r2SCAN run on Ag2GeF7 (C2/c) finished: distance to the next valence band of its spin = 0.22 eV
r2SCAN run on Ag5Zn4Ga2 (C2/m) finished: permittivity at 633 nm (ε1) = -24, permittivity at 633 nm (ε2) = 20